First-principles data

crystal  space group  case  functional  remark  result
Ta<sub>2</sub>NbC<sub>3</sub>  P-6  -  PET-OMat-S (machine-learned potential)  -  volume 12 A^3/atom
ordered HfSiSe<sub>0.5</sub>S<sub>0.5</sub>  P4mm  uniaxial strain ∥ [001]: +1.5%  PBE  -  cell parameter a 3.546 angstrom; lattice parameter c 8.480 angstrom; ρ<sub>calc</sub> 8.163 g/cm^3; average nearest-neighbor distance 2.639 angstrom; smallest first-neighbour distance of selenium 2.740 angstrom; distance from selenium to the furthest atom in its first coordination sphere 2.740 angstrom
SiO2  Cc  -4.5% uniaxial strain along [100], other dimensions held  PBEsol  doubtful  hole effective mass (harmonic mean over directions) 2.323 m_e
Rb<sub>2</sub>AuCuO<sub>2</sub>  C2/m  fixed Cs<sub>2</sub>AuCuO<sub>2</sub> cell  r2SCAN  -  calculated E<sub>gap</sub> 1.2 eV
NbSSe  P-6m2  uniaxial strain ∥ [1-100]: +1%  PBE+D3(BJ)  -  cell parameter a 3.380 angstrom; lattice parameter c 12.18 angstrom; ρ<sub>calc</sub> 5.655 g/cm^3; average nearest-neighbor distance 2.529 angstrom; smallest first-neighbour distance of sulfur 2.477 angstrom; distance from sulfur to the furthest atom in its first coordination sphere 2.484 angstrom
sodium germanate  Cmc2<sub>1</sub>  20 GPa  GW (G₀W₀@PBE)  -  calculated E<sub>gap</sub> 5.4 eV
CoFePtNi  Pmmm  -  SevenNet-l3i5 (machine-learned potential)  -  volume 12 A^3/atom
HfTiGe2Si2  F222  -  r2SCAN  -  volume 16 A^3/atom